Within PET-OMat-S (machine-learned potential), Ni₂CoFe in F-43m is found to have a ΔH_f of 0.0 eV atom⁻¹.

Ti₂PbBaO₆ in P4/mmm was studied in PBEsol, where its cell volume per atom equals 12 A^3/atom.

Within LAK, post-perovskite RhCaO₃ is found to have an electronic DOS in a window of about ±0.2 eV centered on the Fermi energy of 0.268 states/eV per atom, a spin polarization P close to the Fermi level of -99.56 % and a highest spin moment of any atom of 0.582 Bohr magnetons.

Within MACE-MPA-0 (machine-learned potential), calcite-type vanadium borate in R-3c (under biaxial strain of -0.5% in the (0001) plane) is found to have a strain energy E_s of 0.629 meV per atom and an avg. in-plane stress (+ = tension) of -2.160 GPa.